With hybrid DFT (HSE06), we obtain for CrMg4S5 (space group Cc, #9) a computed direct band gap of 1.99 eV.
With r2SCAN+U, we obtain for MnV2F6 (space group C2/m) a mean atomic volume of 13 Å³/atom.
With r2SCAN+rVV10, we obtain for Hg2Cd(AsF6)F (space group P31c) a D_calc of 6.32 g/cc, an E_hull (compound itself excluded from the hull) of 165 meV atom⁻¹ and an atomization energy per atom of 2.96 eV/atom.
With r2SCAN+rVV10, we obtain for Ga3Ir4As3Se6 (space group R3) (no spin) a computed direct band gap of 0.19 eV.
Calculations on Ge3Te4 (space group R-3m) (spin-orbit: if heavy) with Eliashberg theory (on r2SCAN's linear response, with PBEsol's spin-orbit correction) yield an isotropic Eliashberg T_c (r2SCAN, SOC-corrected where applicable) of 5.1 K, an anisotropic Eliashberg Tc with the r2SCAN functional (incl. SOC correction, if any) of 5.4 K, an electron-phonon coupling parameter λ_el-ph of 1.03, a logarithmic average phonon frequency ω_log of 7.1 meV, a Sommerfeld coefficient γ (r2SCAN, SOC-corrected where applicable) of 20.96 mJ/(mol K²) and a defect-free London length λ_L calculated with r2SCAN, including the spin-orbit correction if any of 74 nm.
With hybrid DFT (HSE06), we obtain for Bi11La13O24Se12 (space group Amm2, #38) a computed band gap of 2.8 eV.
With r2SCAN+rVV10, we obtain for Y2S3 (space group Fddd) a D_calc of 3.54 g/cc, an E_hull (compound itself excluded from the hull) of 28 meV atom⁻¹ and an atomization energy per atom of 5.98 eV/atom. Experimentally, Y2S3 (P21/m) has a cohesive energy of 5.91 eV per atom (heats of formation). Experimentally, Y2S3 (monoclinic, P21/m) has a density of 3.87 g/cm³ (theoretical density).
Calculations on CuLuPbSe2S (space group Pnma, #62) with hybrid DFT (HSE06) yield a computed band gap of 2.0 eV.
With DFT (r2SCAN), we obtain for PdBa2 (space group P6_3/mmc, #194) a mean atomic volume of 46 Å³/atom.
With DFT (r2SCAN), we obtain for Al5Co6Si (space group Cmmm, #65) a shear modulus G of 129 GPa and an E of 316 GPa.
With DFT (r2SCAN), we obtain for Mn2Zn2GeO8 (space group C2/m, #12) a D_calc of 5.40 g/cc, an E_hull (compound itself excluded from the hull) of 88 meV atom⁻¹ and an atomization energy per atom of 4.56 eV/atom.
Calculations on AgGa2AsP4 (space group I-42m) with an optimally tuned hybrid (PBE-based, with a spin-orbit correction) yield a computed E_g^dir − E_g (optimally tuned hybrid) of 0.29 eV.
Calculations on AlMgLiNaBTe5 (space group C222_1, #20) with B3LYP yield a computed direct band gap of 3.30 eV and a D_calc of 3.96 g/cc.
Calculations on alpha-dysprosium sesquisulfide (gap: G0W0, wavelength: 589, thickness: 500) with r2SCAN with independent particles and G0W0's gap yield a variation of the optical absorption onset with polarisation of 0.49 eV, an α at λ = 589 nm of 0.00 per μm, a theoretical maximum solar cell efficiency for a film 500 nm thick of 8.3 % and a high-frequency dielectric constant ε_∞ in the independent-particle approximation of 6.60. Experiment gives Dy2S3 (γ, Th3P4-defect structure, I-43d) an electronic permittivity of 7.8.
With DFT (r2SCAN), we obtain for MgNaRbCl4 (space group Pnma, #62) a magnetic moment per atom of 0.0 μB/atom.
With DFT (PBEsol), we obtain for Al7Ta3N12 (space group P31m) a mean atomic volume of 11 Å³/atom.